Calculated properties

[RPBE//rev-vdW-DF2] Al(Me-amd)(CH3)2 adsorbed on Al-terminated NiAl(100), Me-amd: N,N'-dimethylacetamidinate (remark: the same calculation in rev-vdW-DF2 missed its lab check; some starts fell apart, so it may be short-lived): Ead (negative = bound) = -1.04 eV, formation energy w.r.t. Al(s) + CH4(g) + NH3(g) + H2(g) = 4.60 eV
[RPBE-D3//r²SCAN+rVV10] EtNH2 adsorbed on bare monoclinic HfO2(-111), coverage 0.76 per nm², intact: energy of adsorption, negative when adsorption is favorable = -1.48 eV